DFT results

Task: estimate the r²SCAN result for monoclinic BiSbOS$_{2}$ in Cm.
Answer: Bi–neighbour distance averaged over the 3 closest atoms 2.450 Å and Sb–neighbour distance averaged over the 3 closest atoms 2.368 Å

Q: What does r²SCAN give for monoclinic Hf$_{2}$Bi$_{3}$Sb$_{3}$ in Cm?
A: The Bi–neighbour distance averaged over the 3 closest atoms is 3.081 Å and the Sb–neighbour distance averaged over the 3 closest atoms is 3.031 Å.

Q: What does r²SCAN give for monoclinic Au$_{4}$In$_{4}$SnBi$_{3}$ in Pm?
A: The Bi–neighbour distance averaged over the 3 closest atoms is 2.947 Å and the Sn–neighbour distance averaged over the 3 closest atoms is 2.865 Å.

Task: estimate the HSE06 result for Rb2Li4Ac2BiSb3 in Cm.
Answer: Bi–neighbour distance averaged over the 3 closest atoms 2.830 Å and Sb–neighbour distance averaged over the 3 closest atoms 2.802 Å